Simulation summary

AlxGa1−xN (x = 0.5625)/InxAl1−xN (x = 0.125) interface grown on Al0.5Ga0.5N(10−10)
functional: HSE06 + spin-orbit coupling
remark: this method failed a lab check: barrier for holes
Ev(first layer) - Ev(second layer): 0.063 eV

BiScO3/KNbO3 interface grown on KNbO3(001)
functional: a dielectric-dependent hybrid + spin-orbit coupling
Ev(first layer) - Ev(second layer): 0.596 eV
calculated energy gap of the first layer: 3.518 eV
calculated energy gap of the second layer: 2.889 eV